Simulation summary

According to PBE, the point defect In_As^{×} in AlAsInSb (R3m) (28-atom supercell, referenced to the pure elements) has a defect formation energy of 2.34 eV. At the PBEsol level, a (100)-oriented surface of Ba-122 (As2BaFe2) (5.9 Å thin film) shows a mean distance to the nearest neighbour of 2.464 Å, a distance between the film's outermost nuclei of 4.387 Å and a shortest distance between two atoms of 2.246 Å. At the r²SCAN level, a neutral Mn vacancy in KMnBi (P4/nmm) (24-atom cell, from the pure elements) shows a defect formation energy of 1.44 eV. According to optB88-vdW, a (001)-oriented surface of In (I4/mmm) (18.3 Å thin film) has a work function of 3.84 eV. Experimentally, In (I4/mmm) has a work function of 4.16 eV. At the LDA level, a (0001)-oriented surface of corundum-type In2O3 (7.3 Å thin film) shows a surface energy of 1.37 J/m2. According to LDA, TiSi2-type Ge2Ti has a density of states within about 0.2 eV of the Fermi level of 0.347 states/eV per atom. According to rev-vdW-DF2, a freestanding sheet of BiSbSnTe4 (R3m) (1L nanosheet) has an electron affinity of 4.51 eV. According to rev-vdW-DF2, CaCl2 (Fm-3m) has a calculated smallest direct gap of 4.748 eV. In the lab, CaCl2 (Pnnm) shows a band gap of 10.5 eV (single crystal, XPS and quantum yield). According to HSE06@PBE, a (110)-oriented surface of elpasolite AlF6K2Na (5.7 Å thin film) has a calculated smallest direct gap of 7.419 eV. According to PET-MAD-S 1.6+D3(BJ) (machine-learned potential), S4SnZr (P2/m) has a volume of 23.0 Å³/atom. According to LDA, a (100)-oriented surface of alpha-PbO2-type GeO2 (8.7 Å thin film) has a calculated band gap of 1.62 eV. Experimentally, bulk GeO2 (rutile, P42/mnm) has a band gap of 4.6 eV. According to r²SCAN, the point defect Ga_Ge in GeSb2Te4 (R-3m) (1 of 4 replaced) has a substitution energy of -0.45 eV.